Computed values

* reduced-density amorphous InGaZnO$_{4}$ (ρ = 4.75 g cm⁻³), Ga atom (bonded to 4 O; 3.42 Å from the defect) at an O vacancy (charge 0; the missing O was bonded to 2 In and 1 Ga; nearest metals Ga at 1.9 Å, In at 1.9 Å, In at 2.4 Å, Zn at 3.3 Å and Zn at 3.4 Å): LAK on r2SCAN geometries (remark: such values missed their lab check; a learned potential made the glass; the structure isn't a minimum in HSE06; the sign means little, as η is near 1) ⁷¹Ga quadrupole coupling constant (C_Q) 11.8 MHz